formula	case	method	remark	result
CH₃CH₂OH adsorbed on the (0001) face of ruthenium with an existing adlayer of 2.5 acac/nm²	1.59 nm² cell, acac: acetylacetonate	rev-vdW-DF2	this method missed its lab check on clean surfaces	adsorption energy (negative if bound) -0.88 eV
SiH₂Cl₂ adsorbed on the Si-terminated NbSi₂(101̄2) surface pre-covered by 6.5 Br nm⁻²	cell cross-section 1.53 nm^2	RPBE//rev-vdW-DF2	the same calculation in rev-vdW-DF2 missed its lab check on clean surfaces; the surface itself rearranges; an adsorbed state may be short-lived	adsorption energy (negative if bound) 0.24 eV
CH₃CH₂CH₃ on Pt(111)	-	r2SCAN+rVV10//rev-vdW-DF2	the same calculation in rev-vdW-DF2 missed its lab check	adsorption energy (negative if bound) -0.56 eV; formation energy (against CH4(g) and H2(g)) 0.95 eV
MoCp2Cl2 adsorbed on Mo(110) precovered with 14.3 Al per nm²	1.75 nm² cell	RPBE//rev-vdW-DF2	the same calculation in rev-vdW-DF2 missed its lab check on clean surfaces	adsorption energy (negative if bound) -0.34 eV